First-principles data

crystal; space group; case; theory; remark; result; observed
CsLiPbSe2; C2/m; (001) slab, 9.8 Å thick; HSE06; -; electron affinity (EA) 1.98 eV; -
YIrZn; P31m; neutral Y interstitial, 27-atom cell, from the pure elements; r2SCAN; doubtful: a label or description may not fit the structure that was computed; defect formation enthalpy ΔH_f 2.36 eV; -
Sn3Ge5SeTe7; P1; phosphorus substitutional on tellurium (PTe) (site 2 of 7), 1-in-14 replacement; PBEsol; -; "unit cell dimension a 4.188 Å; cell parameter along the b axis 7.459 Å; cell parameter along the c axis 13.93 Å; ⟨d⟩ from the doped site to its 6 NNs 2.800 Å; volume change per atom -2.517 %"; -
Au2Ag6Sb; Immm; (010) slab, 17.4 Å thick; HISS; -; work function Φ 3.97 eV; -
CsRbS2; Imm2; -; PET-MAD-S 1.6 (machine-learned potential); -; compression modulus 15 GPa; -
Yb2MnSe4; Fd-3m; -; PBEsol; -; unit cell dimension a 11.26 Å; a = 11.42 Å (spinel)
Rb3OI; P63/mmc; neutral missing iodine atom (VI), 30-atom supercell, elemental reference states; LDA; doubtful: it includes the strain energy of another functional's geometry; defect formation enthalpy ΔH_f 3.98 eV; -
CoCu3Au4In4; P2/m; -; PBEsol; -; theoretical VBM–CBM gap 0.00 eV; -
orthorhombic perovskite ZnGeO3; -; (100) slab, 7.6 Å thick; HSE12s; -; E_vac − E_VBM 7.94 eV; -
CoSn4; I41/acd; (001) slab, 17.3 Å thick; BEEF-vdW; doubtful: it includes the strain energy of another functional's geometry; γ_surf 0.52 J/m²; -
CuF3; P6322; neutral F vacancy, 24-atom cell; MVS; doubtful: the cells may be in different spin or electronic states, so their differences needn't come from the stated change; net spin magnetic moment per cell 1 Bohr magnetons; -
Rh2Ni5Al7; P2/m; -; SOGGA; -; electronic density of states near the Fermi level (within about 0.4 eV) 0.438 states/eV per atom; -